## As1 P7 (space group #1)
RPA@r2SCAN results
alloy formation energy referenced to the Cmce phases of phosphorus and arsenic: 15.01 meV/atom